dissociation of adsorbed Cp into adsorbed cyclo[CCHCHCHCH] and an adsorbed H atom on Ru(0001); RPBE//rev-vdW-DF2 (remark: not checked against measurements); reaction energy (each species adsorbed separately) 0.40 eV